DFT results

[PBEsol] In3Al2PSb4 (Cm): shear modulus (Hill average) = 25.32 GPa, Young's modulus (Hill average) = 65.11 GPa, Poisson's ratio (Hill average) = 0.286, Vickers hardness (empirical estimate) = 3.823 GPa, longitudinal speed of sound in a polycrystal = 4.088 km/s
[rVV10] AtBr3 (Cmc2_1): shear modulus (Hill average) = 7.69 GPa, Young's modulus (Hill average) = 20.25 GPa, Poisson's ratio (Hill average) = 0.317
[MACE-MPA-0 (machine-learned potential)] Ni6BSn2 (Fm-3m): shear modulus (Hill average) = 53.02 GPa, Young's modulus (Hill average) = 142.9 GPa, elastic constant C11 = 224.1 GPa, elastic constant C12 = 122.9 GPa, elastic constant C44 = 54.68 GPa, Poisson's ratio (Hill average) = 0.348
[LDA] sulfur (P3_221) (remark: doubtful: it relaxed to a cell whose proportions differ from the given one's by over 8%): shear modulus (Hill average) = 13.71 GPa, Young's modulus (Hill average) = 34.89 GPa, Poisson's ratio (Hill average) = 0.272, longitudinal speed of sound in a polycrystal = 4.132 km/s, transverse speed of sound in a polycrystal = 2.312 km/s, elastic Debye temperature = 278.8 K [experiment: S (Fddd): Young's modulus 19.5 GPa; S (amorphous, glassy): Poisson's ratio 0.379 (273 K); S (orthorhombic, Fddd): shear modulus 5.3 GPa (single crystal, 298 K, isotropic aggregate value); S (α, orthorhombic, Fddd): Debye temperature 527 K (298 K)]
[PET-MAD-S 1.6 (machine-learned potential)] BaSrSbCl (R3m): shear modulus (Hill average) = 13.66 GPa, Young's modulus (Hill average) = 34.58 GPa, Poisson's ratio (Hill average) = 0.266, longitudinal speed of sound in a polycrystal = 3.194 km/s, transverse speed of sound in a polycrystal = 1.804 km/s, elastic Debye temperature = 178.0 K
[MACE-MPA-0+D3(BJ) (machine-learned potential)] Sc4Sb3AsO12 (R3m): shear modulus (Hill average) = 36.57 GPa, Young's modulus (Hill average) = 95.91 GPa, elastic constant C11 = 192.4 GPa, elastic constant C12 = 96.97 GPa, elastic constant C13 = 43.27 GPa, elastic constant C33 = 91.19 GPa
[SevenNet-l3i5 (machine-learned potential)] InGa2N2As (P3m1): shear modulus (Hill average) = 32.90 GPa, Young's modulus (Hill average) = 88.08 GPa, elastic constant C11 = 132.5 GPa, elastic constant C12 = 63.10 GPa, elastic constant C13 = 64.02 GPa, elastic constant C33 = 179.7 GPa
[PBEsol] La3Au3AsP2H3 (R3): shear modulus (Hill average) = 51.29 GPa, Young's modulus (Hill average) = 129.9 GPa, highest zone-centre vibration of the computed cell = 1202 cm⁻¹, energy of mixing from LaAuAsH and LaAuPH in the P3m1 structure = -1.874 meV/atom, Poisson's ratio (Hill average) = 0.267, longitudinal speed of sound in a polycrystal = 4.202 km/s
[PBEsol] Ag2SnS2Te (Cmc21): shear modulus (Hill average) = 13.46 GPa, Young's modulus (Hill average) = 37.26 GPa, Poisson's ratio (Hill average) = 0.384, longitudinal speed of sound in a polycrystal = 3.582 km/s, transverse speed of sound in a polycrystal = 1.556 km/s, elastic Debye temperature = 176.2 K
[PET-MAD-S 1.6 (machine-learned potential)] KIrS2 (P-3m1): shear modulus (Hill average) = 34.45 GPa, Young's modulus (Hill average) = 88.58 GPa, elastic constant C11 = 135.1 GPa, elastic constant C12 = 48.29 GPa, elastic constant C13 = 39.94 GPa, elastic constant C33 = 101.0 GPa
[r2SCAN] KRuS3 (R-3m): shear modulus (Hill average) = 15.83 GPa, Young's modulus (Hill average) = 41.27 GPa, elastic constant C11 = 103.0 GPa, elastic constant C12 = 55.81 GPa, elastic constant C13 = 12.91 GPa, elastic constant C33 = 28.75 GPa
[PET-OMat-S (machine-learned potential)] Au3Zn5Cu3 (Cm): shear modulus (Hill average) = 24.60 GPa, Young's modulus (Hill average) = 68.78 GPa, highest zone-centre vibration of the computed cell = 179.1 cm⁻¹, energy of mixing from Au3Cu8 and Au3Zn8 in the C2/m structure = -45.24 meV/atom, Poisson's ratio (Hill average) = 0.398, longitudinal speed of sound in a polycrystal = 3.569 km/s
[MACE-MPA-0 (machine-learned potential)] HfNb3In2 (P1): shear modulus (Hill average) = 39.18 GPa, Young's modulus (Hill average) = 106.5 GPa, highest zone-centre vibration of the computed cell = 175.3 cm⁻¹, Poisson's ratio (Hill average) = 0.359, longitudinal speed of sound in a polycrystal = 4.317 km/s, transverse speed of sound in a polycrystal = 2.027 km/s
[EAM (force field)] FeCoNi6 (Fm-3m): shear modulus (Hill average) = 75.67 GPa, Young's modulus (Hill average) = 198.0 GPa, elastic constant C11 = 222.8 GPa, elastic constant C12 = 146.7 GPa, elastic constant C44 = 119.5 GPa, highest zone-centre vibration of the computed cell = 316.9 cm⁻¹
[rev-vdW-DF2] ordered Hf0.5Zr0.5Se2 (P2/m): shear modulus (Hill average) = 16.02 GPa, Young's modulus (Hill average) = 41.30 GPa, energy of mixing from ZrSe2 and HfSe2 in the R-3m structure = 0.589 meV/atom, Poisson's ratio (Hill average) = 0.289
[PBEsol] In5P2As2Sb (Cm): shear modulus (Hill average) = 27.09 GPa, Young's modulus (Hill average) = 70.01 GPa, Poisson's ratio (Hill average) = 0.292, Vickers hardness (empirical estimate) = 4.090 GPa, longitudinal speed of sound in a polycrystal = 4.153 km/s, transverse speed of sound in a polycrystal = 2.250 km/s